Computed values

ωB97X-D3(BJ) gives gaseous AlMe(O2CH) (name: (formato)(methyl)aluminium) a vibrational zero-point energy of 1.635 eV.
ωB97X-D3(BJ) predicts that gaseous AlCl2(NCO) (name: dichloro(isocyanato)aluminium) has a vibrational zero-point energy of 0.469 eV, a lowest harmonic frequency of 14 cm^-1 and a highest harmonic vibrational frequency of 2393 cm^-1.